Simulation summary

crystal  space group  case  observed  theory  remark  result
LuAlMoO6  Pna21  temperature: 300  -  Boltzmann equation in PET-MAD, on a structure that the potential relaxed and DFT didn't  -  average phonon thermal conductivity at 300 K from Boltzmann transport with an ML potential 5.74 W m⁻¹ K⁻¹; κ_L,avg (300 K, isotopically pure, BTE, MLIP) 5.78 W m⁻¹ K⁻¹; average phonon linewidth as a percentage of frequency at 300 K from a BTE calculation with a machine learning potential (MLP) 1.62 %; off-diagonal share of the lattice thermal conductivity at 300 K in an MLIP-based BTE calculation 9.35 %; four-phonon scattering rate normalized to the total rate for heat-carrying phonons at 300 K (BTE with MLP force constants) 1.9 %; MLIP-BTE mean free path Λ_50 at 50% thermal conductivity accumulation at 300 K 43.2 nm
yttrium borate  R-3c  temperature: 300, grain: 20  -  Boltzmann equation in PET-MAD, on a structure that the potential relaxed and DFT didn't  -  average phonon thermal conductivity at 300 K from Boltzmann transport with an ML potential 6.88 W m⁻¹ K⁻¹; largest eigenvalue of the κ_l tensor at 300 K (MLIP + BTE) 7.25 W m⁻¹ K⁻¹; lowest principal lattice thermal conductivity (LTC) at 300 K from a phonon BTE calculation with a machine learning potential (MLP) 6.70 W m⁻¹ K⁻¹; ratio of largest to smallest principal lattice thermal conductivity at 300 K from the phonon Boltzmann equation with a machine-learnt potential 1.08; κ_L,avg (300 K, isotopically pure, BTE, MLIP) 6.97 W m⁻¹ K⁻¹; average phonon linewidth as a percentage of frequency at 300 K from a BTE calculation with a machine learning potential (MLP) 1.90 %
MgNiO2  P4/mmm  temperature: 300  -  Boltzmann equation in PET-OMat, on a structure that the potential relaxed and DFT didn't  without scattering by spins  average phonon thermal conductivity at 300 K from Boltzmann transport with an ML potential 32.85 W m⁻¹ K⁻¹; largest eigenvalue of the κ_l tensor at 300 K (MLIP + BTE) 33.91 W m⁻¹ K⁻¹; lowest principal lattice thermal conductivity (LTC) at 300 K from a phonon BTE calculation with a machine learning potential (MLP) 30.75 W m⁻¹ K⁻¹; ratio of largest to smallest principal lattice thermal conductivity at 300 K from the phonon Boltzmann equation with a machine-learnt potential 1.10; κ_L,avg (300 K, isotopically pure, BTE, MLIP) 34.09 W m⁻¹ K⁻¹; κ_L along a at 300 K (MLIP, BTE) 33.91 W m⁻¹ K⁻¹
CuHg2GaTe4  I-42m  temperature: 300  -  Boltzmann equation in PET-MAD, on a structure that the potential relaxed and DFT didn't  -  average phonon thermal conductivity at 300 K from Boltzmann transport with an ML potential 1.43 W m⁻¹ K⁻¹; largest eigenvalue of the κ_l tensor at 300 K (MLIP + BTE) 1.62 W m⁻¹ K⁻¹; lowest principal lattice thermal conductivity (LTC) at 300 K from a phonon BTE calculation with a machine learning potential (MLP) 1.05 W m⁻¹ K⁻¹; ratio of largest to smallest principal lattice thermal conductivity at 300 K from the phonon Boltzmann equation with a machine-learnt potential 1.54; κ_L,avg (300 K, isotopically pure, BTE, MLIP) 1.44 W m⁻¹ K⁻¹; average phonon linewidth as a percentage of frequency at 300 K from a BTE calculation with a machine learning potential (MLP) 4.12 %
ZnGa2ZrN4  I-42m  temperature: 300  -  Boltzmann equation in PET-MAD, on a structure that the potential relaxed and DFT didn't  -  average phonon thermal conductivity at 300 K from Boltzmann transport with an ML potential 61.17 W m⁻¹ K⁻¹; largest eigenvalue of the κ_l tensor at 300 K (MLIP + BTE) 62.43 W m⁻¹ K⁻¹; lowest principal lattice thermal conductivity (LTC) at 300 K from a phonon BTE calculation with a machine learning potential (MLP) 58.63 W m⁻¹ K⁻¹; ratio of largest to smallest principal lattice thermal conductivity at 300 K from the phonon Boltzmann equation with a machine-learnt potential 1.06; κ_L,avg (300 K, isotopically pure, BTE, MLIP) 70.41 W m⁻¹ K⁻¹; average phonon linewidth as a percentage of frequency at 300 K from a BTE calculation with a machine learning potential (MLP) 0.39 %
GaAl4P5  Cmc21  temperature: 300, grain: 20  -  Boltzmann equation in PET-MAD, on a structure that the potential relaxed and DFT didn't  -  average phonon thermal conductivity at 300 K from Boltzmann transport with an ML potential 39.77 W m⁻¹ K⁻¹; κ_L,avg (300 K, isotopically pure, BTE, MLIP) 40.49 W m⁻¹ K⁻¹; average phonon linewidth as a percentage of frequency at 300 K from a BTE calculation with a machine learning potential (MLP) 0.35 %; off-diagonal share of the lattice thermal conductivity at 300 K in an MLIP-based BTE calculation 0.74 %; four-phonon scattering rate normalized to the total rate for heat-carrying phonons at 300 K (BTE with MLP force constants) 6.2 %; MLIP-BTE mean free path Λ_50 at 50% thermal conductivity accumulation at 300 K 241.2 nm
chromium(II) fluoride  P42/mnm  temperature: 300  -  Boltzmann equation in PET-OMat, on a structure that the potential relaxed and DFT didn't  without scattering by spins  average phonon thermal conductivity at 300 K from Boltzmann transport with an ML potential 7.09 W m⁻¹ K⁻¹; largest eigenvalue of the κ_l tensor at 300 K (MLIP + BTE) 16.07 W m⁻¹ K⁻¹; lowest principal lattice thermal conductivity (LTC) at 300 K from a phonon BTE calculation with a machine learning potential (MLP) 2.61 W m⁻¹ K⁻¹; ratio of largest to smallest principal lattice thermal conductivity at 300 K from the phonon Boltzmann equation with a machine-learnt potential 6.16; κ_L,avg (300 K, isotopically pure, BTE, MLIP) 7.11 W m⁻¹ K⁻¹; κ_L along a at 300 K (MLIP, BTE) 2.61 W m⁻¹ K⁻¹
MgVO2  P4/mmm  temperature: 300  -  Boltzmann equation in PET-OMat, on a structure that the potential relaxed and DFT didn't  -  average phonon thermal conductivity at 300 K from Boltzmann transport with an ML potential 26.02 W m⁻¹ K⁻¹; largest eigenvalue of the κ_l tensor at 300 K (MLIP + BTE) 27.31 W m⁻¹ K⁻¹; lowest principal lattice thermal conductivity (LTC) at 300 K from a phonon BTE calculation with a machine learning potential (MLP) 23.46 W m⁻¹ K⁻¹; ratio of largest to smallest principal lattice thermal conductivity at 300 K from the phonon Boltzmann equation with a machine-learnt potential 1.16; κ_L,avg (300 K, isotopically pure, BTE, MLIP) 26.74 W m⁻¹ K⁻¹; average phonon linewidth as a percentage of frequency at 300 K from a BTE calculation with a machine learning potential (MLP) 1.15 %
YTa3O6  P63/mcm  temperature: 300  -  Boltzmann equation in PET-MAD, on a structure that the potential relaxed and DFT didn't  -  average phonon thermal conductivity at 300 K from Boltzmann transport with an ML potential 23.86 W m⁻¹ K⁻¹; largest eigenvalue of the κ_l tensor at 300 K (MLIP + BTE) 30.66 W m⁻¹ K⁻¹; lowest principal lattice thermal conductivity (LTC) at 300 K from a phonon BTE calculation with a machine learning potential (MLP) 10.24 W m⁻¹ K⁻¹; ratio of largest to smallest principal lattice thermal conductivity at 300 K from the phonon Boltzmann equation with a machine-learnt potential 2.99; κ_L,avg (300 K, isotopically pure, BTE, MLIP) 24.14 W m⁻¹ K⁻¹; average phonon linewidth as a percentage of frequency at 300 K from a BTE calculation with a machine learning potential (MLP) 0.48 %
Cs5KTi2O7  P21  temperature: 300  -  Boltzmann equation in PET-MAD, on a structure that the potential relaxed and DFT didn't  -  average phonon thermal conductivity at 300 K from Boltzmann transport with an ML potential 0.47 W m⁻¹ K⁻¹; largest eigenvalue of the κ_l tensor at 300 K (MLIP + BTE) 0.50 W m⁻¹ K⁻¹; lowest principal lattice thermal conductivity (LTC) at 300 K from a phonon BTE calculation with a machine learning potential (MLP) 0.42 W m⁻¹ K⁻¹; ratio of largest to smallest principal lattice thermal conductivity at 300 K from the phonon Boltzmann equation with a machine-learnt potential 1.20; κ_L,avg (300 K, isotopically pure, BTE, MLIP) 0.47 W m⁻¹ K⁻¹; average phonon linewidth as a percentage of frequency at 300 K from a BTE calculation with a machine learning potential (MLP) 6.95 %
Li2HfTiIr2GeSi  P-4m2  temperature: 300  -  Boltzmann equation in PET-OMat, on a structure that the potential relaxed and DFT didn't  -  average phonon thermal conductivity at 300 K from Boltzmann transport with an ML potential 11.67 W m⁻¹ K⁻¹; largest eigenvalue of the κ_l tensor at 300 K (MLIP + BTE) 11.81 W m⁻¹ K⁻¹; lowest principal lattice thermal conductivity (LTC) at 300 K from a phonon BTE calculation with a machine learning potential (MLP) 11.39 W m⁻¹ K⁻¹; ratio of largest to smallest principal lattice thermal conductivity at 300 K from the phonon Boltzmann equation with a machine-learnt potential 1.04; κ_L,avg (300 K, isotopically pure, BTE, MLIP) 11.86 W m⁻¹ K⁻¹; average phonon linewidth as a percentage of frequency at 300 K from a BTE calculation with a machine learning potential (MLP) 0.63 %
CdSe  F-43m  temperature: 300  CdSe (wurtzite, P63mc): thermal conductivity 0.09 W/(cm K) (300 K)  Boltzmann equation in PET-MAD, on a structure that the potential relaxed and DFT didn't  -  average phonon thermal conductivity at 300 K from Boltzmann transport with an ML potential 9.61 W m⁻¹ K⁻¹; largest eigenvalue of the κ_l tensor at 300 K (MLIP + BTE) 9.61 W m⁻¹ K⁻¹; lowest principal lattice thermal conductivity (LTC) at 300 K from a phonon BTE calculation with a machine learning potential (MLP) 9.61 W m⁻¹ K⁻¹; ratio of largest to smallest principal lattice thermal conductivity at 300 K from the phonon Boltzmann equation with a machine-learnt potential 1.00; κ_L,avg (300 K, isotopically pure, BTE, MLIP) 9.90 W m⁻¹ K⁻¹; average phonon linewidth as a percentage of frequency at 300 K from a BTE calculation with a machine learning potential (MLP) 3.14 %
KZnGa3P4  R3m  temperature: 300  -  Boltzmann equation in PET-MAD, on a structure that the potential relaxed and DFT didn't  -  average phonon thermal conductivity at 300 K from Boltzmann transport with an ML potential 7.94 W m⁻¹ K⁻¹; largest eigenvalue of the κ_l tensor at 300 K (MLIP + BTE) 11.04 W m⁻¹ K⁻¹; lowest principal lattice thermal conductivity (LTC) at 300 K from a phonon BTE calculation with a machine learning potential (MLP) 1.74 W m⁻¹ K⁻¹; ratio of largest to smallest principal lattice thermal conductivity at 300 K from the phonon Boltzmann equation with a machine-learnt potential 6.34; κ_L,avg (300 K, isotopically pure, BTE, MLIP) 8.29 W m⁻¹ K⁻¹; average phonon linewidth as a percentage of frequency at 300 K from a BTE calculation with a machine learning potential (MLP) 1.02 %
CaNi4O8  R-3m  temperature: 300  -  Boltzmann equation in PET-OMat, on a structure that the potential relaxed and DFT didn't  -  average phonon thermal conductivity at 300 K from Boltzmann transport with an ML potential 9.50 W m⁻¹ K⁻¹; largest eigenvalue of the κ_l tensor at 300 K (MLIP + BTE) 11.88 W m⁻¹ K⁻¹; lowest principal lattice thermal conductivity (LTC) at 300 K from a phonon BTE calculation with a machine learning potential (MLP) 4.72 W m⁻¹ K⁻¹; ratio of largest to smallest principal lattice thermal conductivity at 300 K from the phonon Boltzmann equation with a machine-learnt potential 2.52; κ_L,avg (300 K, isotopically pure, BTE, MLIP) 9.69 W m⁻¹ K⁻¹; average phonon linewidth as a percentage of frequency at 300 K from a BTE calculation with a machine learning potential (MLP) 1.24 %
ZnInSnP3  C222  temperature: 300  -  Boltzmann equation in PET-MAD, on a structure that the potential relaxed and DFT didn't  -  average phonon thermal conductivity at 300 K from Boltzmann transport with an ML potential 33.35 W m⁻¹ K⁻¹; largest eigenvalue of the κ_l tensor at 300 K (MLIP + BTE) 35.50 W m⁻¹ K⁻¹; lowest principal lattice thermal conductivity (LTC) at 300 K from a phonon BTE calculation with a machine learning potential (MLP) 30.17 W m⁻¹ K⁻¹; ratio of largest to smallest principal lattice thermal conductivity at 300 K from the phonon Boltzmann equation with a machine-learnt potential 1.18; κ_L,avg (300 K, isotopically pure, BTE, MLIP) 36.21 W m⁻¹ K⁻¹; average phonon linewidth as a percentage of frequency at 300 K from a BTE calculation with a machine learning potential (MLP) 0.37 %
BiInGe2Te6  R3  temperature: 300  -  Boltzmann equation in PET-MAD, on a structure that the potential relaxed and DFT didn't  -  average phonon thermal conductivity at 300 K from Boltzmann transport with an ML potential 1.85 W m⁻¹ K⁻¹; largest eigenvalue of the κ_l tensor at 300 K (MLIP + BTE) 2.43 W m⁻¹ K⁻¹; lowest principal lattice thermal conductivity (LTC) at 300 K from a phonon BTE calculation with a machine learning potential (MLP) 0.69 W m⁻¹ K⁻¹; ratio of largest to smallest principal lattice thermal conductivity at 300 K from the phonon Boltzmann equation with a machine-learnt potential 3.54; κ_L,avg (300 K, isotopically pure, BTE, MLIP) 1.86 W m⁻¹ K⁻¹; average phonon linewidth as a percentage of frequency at 300 K from a BTE calculation with a machine learning potential (MLP) 2.10 %